First-principles data

Compound	Symmetry	Case	Functional	Remark	Result
α-quartz GeO$_2$	-	interstitial zinc, chemical potentials referenced to the elemental phases	rev-vdW-DF2 with HSE06 band edges	a lower state may be missing; not checked against measurements	formation energy with Fermi level in mid gap -1.00 eV; most stable charge with Fermi level in mid gap 2 e
InAs	-	hydrogen incorporated on the arsenic sublattice, chemical potentials referenced to the elemental phases	rev-vdW-DF2 with HSE06 band edges	a lower state may be missing; not checked against measurements	formation energy with Fermi level in mid gap 2.10 eV; most stable charge with Fermi level in mid gap 2 e
YAl$_3$N$_4$	Cm	zirconium incorporated on the aluminum sublattice, ordered alloy, Wyckoff position 2a, coordinated by 4 N at an average distance of 1.95 Å, chemical potentials referenced to the elemental phases	r²SCAN with HSE06 band edges	not checked against measurements	formation energy with Fermi level in mid gap -1.01 eV; most stable charge with Fermi level in mid gap 1 e
ZnO	-	niobium incorporated on the zinc sublattice, chemical potentials referenced to the elemental phases	rev-vdW-DF2 with HSE06 band edges	an unsure finite-size correction; not checked against measurements	formation energy with Fermi level in mid gap -3.23 eV; most stable charge with Fermi level in mid gap 3 e
cubic La$_2$O$_3$	Ia-3	silicon incorporated on the lanthanum sublattice, Wyckoff position 24d, 6 O neighbors, mean distance 2.45 Å, chemical potentials referenced to the elemental phases (Δμ$_i$ = 0)	hybrid DFT (HSE06)	a hybrid suits this metal reservoir poorly; not checked against measurements	formation energy with Fermi level in mid gap 2.53 eV; most stable charge with Fermi level in mid gap 1 e; formation energy with Fermi level at valence band top (charge +1) 0.06 eV
β-Ga$_2$O$_3$	C2/m	chlorine incorporated on the oxygen sublattice, 4i Wyckoff site, 3 Ga neighbours, mean distance 1.91 Å, chemical potentials set to the elemental phases	r²SCAN with HSE06 band edges	not converged with the cell's size; not checked against measurements	formation energy with Fermi level in mid gap 1.74 eV; most stable charge with Fermi level in mid gap 1 e
AlN	-	interstitial chlorine, chemical potentials referenced to the elemental phases	rev-vdW-DF2 with HSE06 band edges	a lower state may be missing; not converged with the cell's size; not checked against measurements	formation energy with Fermi level in mid gap 6.81 eV; most stable charge with Fermi level in mid gap 1 e
rutile TiO$_2$	-	interstitial phosphorus, chemical potentials referenced to the elemental phases	hybrid DFT (HSE06)	a lower state may be missing; an unsure finite-size correction; not checked against measurements	formation energy with Fermi level in mid gap -5.97 eV; most stable charge with Fermi level in mid gap 5 e; formation energy with Fermi level at valence band top (charge +5) -14.49 eV
α-AlF$_3$	-	tungsten incorporated on the aluminum sublattice, chemical potentials referenced to the elemental phases	rev-vdW-DF2 with HSE06 band edges	not checked against measurements	formation energy with Fermi level in mid gap 6.89 eV; most stable charge with Fermi level in mid gap 1 e
α-Si$_3$N$_4$	-	interstitial tantalum, chemical potentials referenced to the elemental phases	rev-vdW-DF2 with HSE06 band edges	a lower state may be missing; not checked against measurements	formation energy with Fermi level in mid gap 5.30 eV; most stable charge with Fermi level in mid gap 1 e
GaAs	-	antimony incorporated on the gallium sublattice, chemical potentials referenced to the elemental phases	r²SCAN with HSE06 band edges	not checked against measurements	formation energy with Fermi level in mid gap 2.53 eV; most stable charge with Fermi level in mid gap 1 e
cubic AlP	-	interstitial boron, chemical potentials referenced to the elemental phases	hybrid DFT (HSE06)	a lower state may be missing; not checked against measurements	formation energy with Fermi level in mid gap 4.07 eV; most stable charge with Fermi level in mid gap 1 e; formation energy with Fermi level at valence band top (charge +3) 1.82 eV; formation energy with Fermi level at valence band top (charge +2) 2.31 eV; formation energy with Fermi level at valence band top (charge +1) 2.92 eV; formation energy with Fermi level at valence band top (charge 0) 4.68 eV
zinc-blende InP	F-43m	Cl on P's site, with the pure elements as reservoirs	rev-vdW-DF2 with HSE06 band edges	not checked against measurements	formation energy with Fermi level in mid gap -0.29 eV; most stable charge with Fermi level in mid gap 2 e
2H-WSe2	P63/mmc	interstitial K, with the pure elements as reservoirs	hybrid DFT (HSE06)	a lower state may be missing; not checked against measurements	formation energy with Fermi level in mid gap 1.52 eV; most stable charge with Fermi level in mid gap 1 e; formation energy with Fermi level at valence band top (charge +1) 0.76 eV
rhombohedral Sb2Te3	R-3m	Sn on Te's site, on the 6c site with 3 Sb neighbours at a mean 3.00 Å, with the pure elements as reservoirs	rev-vdW-DF2 with HSE06 band edges	an unsure finite-size correction; a lower state may be missing; not checked against measurements	formation energy with Fermi level in mid gap 0.39 eV; most stable charge with Fermi level in mid gap -2 e
CuAu-ordered Ga$_{0.5}$Al$_{0.5}$As	P-4m2	platinum incorporated on the aluminum sublattice, ordered alloy, elemental reference states for all atomic chemical potentials	r²SCAN with HSE06 band edges	not checked against measurements	formation energy with Fermi level in mid gap 2.45 eV; most stable charge with Fermi level in mid gap -1 e